Calculated properties

- C3H9ClSi (P21/m), ε_biax = +1% in the (100) plane: HSE06+D3 mean electron mass 0.55 electron masses
- GdO4V (I41/amd), +1.5% axial strain in the [110] direction: PBEsol mean electron mass 1.03 electron masses
- Cs2H2Te (C2/c), +2% biaxial (010) strain at constant perpendicular cell length: MS-PBEl mean electron mass 0.70 electron masses
- Be6CdHgTe8 (F-43m): r2SCAN mean electron mass 0.15 electron masses
- post-perovskite GeMgO3, ε_biax = +0.5% in the (001) plane: PBEsol mean electron mass 0.27 electron masses
- Hf2N3Na (P-3m1): PBEsol mean electron mass 0.61 electron masses
- CuLaOSe (P4/nmm): r2SCAN mean electron mass 0.58 electron masses
- 3R-MoS2 (R3m), shear strain of +4.5% between the [11-20] and [0001] directions: TASK (remark: doubtful) mean electron mass 0.64 electron masses [expt.: MoS2 (P63/mmc): electron mass = 0.85 m_e (approximate, electron-doped surface layer, density of order 1e13 cm-2, ARPES)]